PBEsol gives the (110) facet of Ru-Ni-Al compound RuNiAl₂ (P4/mmm) (slab thickness = 8.4 Å) a mean density of states in a window of roughly ±0.2 eV centred on EF of 0.549 states/eV per atom.
PBE predicts that the (010) facet of ZrTiSi₂ (zirconium titanium silicide) (Pmn2₁) (slab thickness = 20.1 Å) has a mean density of states in a window of roughly ±0.2 eV centred on EF of 0.480 states/eV per atom.
PBEsol gives the (111) surface of AuCu3-type YIn3 (Pm-3m) (7.9 Å film) (remark: doubtful) a mean density of states in a window of roughly ±0.2 eV centred on EF of 0.616 states/eV per atom.
PBEsol predicts that the (001) facet of tetrapalladium sulfide (Pd₄S) (P4̄2₁c) (slab thickness = 5.5 Å) has a mean density of states in a window of roughly ±0.2 eV centred on EF of 0.810 states/eV per atom.